Calculated properties

r2SCAN+rVV10 predicts that the etch step (*Si)SiH(OH)2 + HF(g) → *SiH + SiHF(OH)2(g) (HF breaking the last Si-Si back bond) on Si(111), with one H on each top Si atom (1.15 nm² cell) has a new Si-H bond length in the product of 1.49 angstrom.